Simulation summary

clean copper (100) versus OH-terminated amorphous SiO2 (4.1 OH/nm²), initial uptake of HfCl4 after the inhibitor (dimethylamino)trimethylsilane (100 Pa; a full layer wherever it stays), precursor at 10 Pa by transition-state theory on optB88-vdW//r2SCAN+rVV10 (no better than guessing on published processes) (remark: r2SCAN+rVV10 missed its lab check on sticking probabilities; first steps on ideal surfaces, not a film's selectivity; one patch of a glass that a learned potential made; the limits are for a further step that takes 1 s or no time; the slab has a lower form; this approach missed its lab check on selectivity; uptake on Cu(100) is rough; uptake on SiO2 may be too high) => lower bound on the orders of magnitude by which uptake is faster on Cu(100) than on SiO2 at 150 °C 6.8, lower bound on the orders of magnitude by which uptake is faster on Cu(100) than on SiO2 at 250 °C 3.4, log10(uptake rate on Cu(100) / uptake rate on SiO2) at 150 °C, upper limit 12.7, log10(uptake rate on Cu(100) / uptake rate on SiO2) at 250 °C, upper limit 11.2